Relaxed structures from a DFT study of Ru on Hf's site at the coherent twin boundary through the cations on (111) in HfN (Fm-3m)

They can include metastable forms and reference structures, such as a clean host or a free molecule. Learned potentials proposed many of the starting structures, and made any amorphous part.

A guest at one site (Hf125N126Ru), relaxed in r2SCAN:
252
Lattice="9.6 0 0 -4.8 8.3139 0 0 0 36.7369" pbc="T T T"
Ru 1.6 0.924 1.22
Hf 6.4 3.695 1.244
Hf 1.6 6.466 1.23
Hf 4.782 0.921 1.254
Hf 8.018 0.921 1.254
Hf 0.011 3.681 1.254
Hf 3.189 3.681 1.254
Hf -1.607 6.483 1.254
Hf 4.807 6.483 1.254
N 0.007 1.844 2.544
N 3.193 1.844 2.544
N 6.4 1.836 2.526
N -1.59 4.624 2.526
N 1.6 4.615 2.539
N 4.79 4.624 2.526
N -3.2 7.398 2.544
N -0.004 7.392 2.539
N 3.204 7.392 2.539
Hf 0.015 0.008 3.826
Hf 3.185 0.008 3.826
Hf 1.6 2.754 3.826
Hf 0.006 5.546 3.836
Hf 3.194 5.546 3.836
Hf 1.6 8.307 3.836
Hf 4.859 2.805 3.865
Hf 7.941 2.805 3.865
Hf 6.4 5.475 3.865
N 1.6 0.924 5.17
N 4.782 0.921 5.161
N 8.018 0.921 5.161
N 0.011 3.681 5.161
N 3.189 3.681 5.161
N 6.4 3.695 5.214
N -1.607 6.483 5.161
N 1.6 6.466 5.178
N 4.807 6.483 5.161
Hf 0.006 1.844 6.468
Hf 3.194 1.844 6.468
Hf 6.4 1.855 6.454
Hf -1.606 4.615 6.454
Hf 1.6 4.629 6.472
Hf 4.806 4.615 6.454
Hf -3.2 7.397 6.468
Hf 0.009 7.385 6.472
Hf 3.191 7.385 6.472
N 6.4 0.005 7.725
N -1.6 2.771 7.726
N 1.6 2.774 7.722
N 4.8 2.771 7.726
N -3.2 5.542 7.726
N -0.004 5.54 7.725
N 3.204 5.54 7.725
N -1.598 8.312 7.722
N 4.798 8.312 7.722
Hf 1.6 0.924 9.118
Hf 4.8 0.924 9.115
Hf 8 0.924 9.115
Hf 0 3.695 9.115
Hf 3.2 3.695 9.115
Hf 6.4 3.695 9.123
Hf -1.6 6.466 9.115
Hf 1.6 6.466 9.118
Hf 4.8 6.466 9.115
N -1.598 2.77 10.508
N 1.6 2.774 10.507
N 4.798 2.77 10.508
N -3.2 5.545 10.508
N 0.002 5.544 10.508
N 3.198 5.544 10.508
N -1.598 8.313 10.507
N 1.6 8.312 10.508
N 4.798 8.313 10.507
Hf 0.001 1.847 11.768
Hf 3.199 1.847 11.768
Hf 6.4 1.847 11.766
Hf -1.599 4.619 11.766
Hf 1.6 4.619 11.772
Hf 4.799 4.619 11.766
Hf -3.2 7.391 11.768
Hf 0 7.39 11.772
Hf 3.2 7.39 11.772
N 1.6 0.924 13.06
N 4.801 0.926 13.061
N 7.999 0.926 13.061
N -0.002 3.695 13.061
N 3.202 3.695 13.061
N 6.4 3.695 13.059
N -1.601 6.465 13.061
N 1.6 6.466 13.061
N 4.801 6.465 13.061
Hf 0 0 14.391
Hf 3.2 0 14.391
Hf -1.6 2.771 14.392
Hf 1.6 2.771 14.391
Hf 4.8 2.771 14.392
Hf -3.2 5.543 14.392
Hf 0.001 5.543 14.392
Hf 3.199 5.543 14.392
Hf 1.6 8.312 14.392
N 0 1.847 15.699
N 3.2 1.847 15.699
N 6.4 1.847 15.698
N -1.6 4.619 15.698
N 1.6 4.618 15.7
N 4.8 4.619 15.698
N -3.2 7.39 15.699
N -0.001 7.39 15.7
N 3.201 7.39 15.7
Hf 1.6 0.924 16.996
Hf 4.801 0.925 16.996
Hf 7.999 0.925 16.996
Hf -0.001 3.695 16.996
Hf 3.201 3.695 16.996
Hf 6.4 3.695 16.994
Hf -1.6 6.465 16.996
Hf 1.6 6.466 16.995
Hf 4.8 6.465 16.996
N 0 0 18.304
N 3.2 0 18.304
N -1.6 2.771 18.306
N 1.6 2.772 18.304
N 4.8 2.771 18.306
N -3.2 5.542 18.306
N 0.001 5.543 18.306
N 3.199 5.543 18.306
N 1.6 8.313 18.306
Hf 0.001 1.847 19.616
Hf 3.199 1.847 19.616
Hf 6.4 1.848 19.615
Hf -1.601 4.618 19.615
Hf 1.6 4.617 19.616
Hf 4.801 4.618 19.615
Hf -3.2 7.391 19.616
Hf -0.002 7.391 19.616
Hf 3.202 7.391 19.616
N 1.6 0.924 20.915
N 4.801 0.924 20.913
N 7.999 0.924 20.913
N 0 3.696 20.913
N 3.2 3.696 20.913
N 6.4 3.695 20.915
N -1.599 6.466 20.913
N 1.6 6.466 20.913
N 4.799 6.466 20.913
Hf 0 0 22.22
Hf 3.2 0 22.22
Hf 6.4 0.001 22.221
Hf -1.599 2.771 22.22
Hf 1.6 2.772 22.22
Hf 4.799 2.771 22.22
Hf -3.2 5.543 22.22
Hf -0.001 5.542 22.221
Hf 3.201 5.542 22.221
N 0 1.848 23.55
N 3.2 1.848 23.55
N 6.4 1.848 23.551
N -1.601 4.618 23.551
N 1.6 4.619 23.551
N 4.801 4.618 23.551
N -3.2 7.39 23.55
N 0 7.39 23.551
N 3.2 7.39 23.551
Hf 1.6 0.924 24.841
Hf 4.8 0.924 24.843
Hf 8 0.924 24.843
Hf -0.001 3.695 24.843
Hf 3.201 3.695 24.843
Hf 6.4 3.695 24.845
Hf -1.601 6.466 24.843
Hf 1.6 6.466 24.84
Hf 4.801 6.466 24.843
N 0 0 26.105
N 3.2 0 26.105
N -1.599 2.771 26.105
N 1.6 2.771 26.105
N 4.799 2.771 26.105
N -3.2 5.544 26.105
N 0.002 5.544 26.106
N 3.198 5.544 26.106
N 1.6 8.312 26.106
Hf 0 1.848 27.497
Hf 3.2 1.848 27.497
Hf 6.4 1.848 27.497
Hf -1.6 4.619 27.497
Hf 1.6 4.618 27.497
Hf 4.8 4.619 27.497
Hf -3.2 7.39 27.497
Hf 0 7.39 27.497
Hf 3.201 7.39 27.497
N 0 0 28.888
N 3.2 0 28.888
N 6.4 0.004 28.891
N 1.6 2.771 28.888
N 4.803 2.773 28.885
N 7.997 2.773 28.885
N -0.003 5.541 28.891
N 3.203 5.541 28.891
N 6.4 5.539 28.885
Hf 4.796 0.93 30.145
Hf 8.004 0.93 30.145
Hf -0.004 3.688 30.145
Hf 3.204 3.688 30.145
Hf -1.607 6.467 30.145
Hf 1.6 6.466 30.122
Hf 4.807 6.467 30.145
Hf 1.6 0.924 30.152
Hf 6.4 3.695 30.162
N 6.4 1.837 31.435
N -0.005 1.85 31.442
N 3.205 1.85 31.442
N -1.591 4.624 31.435
N 1.6 4.629 31.438
N 4.791 4.624 31.435
N -3.2 7.385 31.442
N 0.009 7.385 31.438
N 3.191 7.385 31.438
Hf 0.011 0.006 32.774
Hf 3.189 0.006 32.774
Hf 6.4 0.013 32.784
Hf 1.6 2.759 32.774
Hf 4.805 2.774 32.77
Hf 7.995 2.774 32.77
Hf -0.012 5.536 32.784
Hf 3.212 5.536 32.784
Hf 6.4 5.537 32.77
N 1.6 6.466 34.032
N 1.6 0.924 34.095
N 4.783 0.922 34.086
N 8.017 0.922 34.086
N 0.01 3.682 34.086
N 3.19 3.682 34.086
N 6.4 3.695 34.082
N -1.607 6.482 34.086
N 4.807 6.482 34.086
Hf 1.6 4.67 35.342
Hf 0.044 7.364 35.342
Hf 3.156 7.364 35.342
Hf 0.004 1.845 35.381
Hf 3.196 1.845 35.381
Hf 6.4 1.845 35.372
Hf -1.598 4.62 35.372
Hf 4.798 4.62 35.372
Hf -3.2 7.395 35.381
N 0 0 36.675
N 3.2 0 36.675
N 6.4 0.014 36.688
N -1.593 2.767 36.682
N 1.6 2.771 36.675
N 4.793 2.767 36.682
N -0.012 5.536 36.688
N 3.212 5.536 36.688
N -3.2 5.55 36.682
